Pb2ZrTiO6 (space group Cm), -4.5% biaxial strain in the (010) plane by DFT-HSE06 => longest distance from Ti to its first shell of neighbours 1.862 Å, strain normal to the (010) plane 3.134 %